Simulation summary

the gas-phase dissociation B(allyl)Cl2 → B(allyl)Cl + Cl was studied in B2GP-PLYP-D3(BJ)//ωB97X-D3(BJ) (remark: not checked against measurements), where its bond cleavage energy at 0 K equals 4.57 eV.

the gas-phase dissociation Cu(acac)(SMe2) → Cu(acac) + Me2S (acac: acetylacetonato) was studied in ωB97M-V//ωB97X-D3(BJ) (remark: not checked against measurements), where its bond cleavage energy at 0 K equals 1.25 eV.

Within CCSD(T)//ωB97X-D3(BJ), the gas-phase dissociation SiF2(NEt2) → SiF(NEt2) + F (remark: not checked against measurements) is found to have a bond cleavage energy at 0 K of 4.47 eV.

Within r²SCAN-D4//ωB97X-D3(BJ), the gas-phase dissociation BCpCl2 → BCpCl + Cl (remark: not checked against measurements) is found to have a bond cleavage energy at 0 K of 4.80 eV.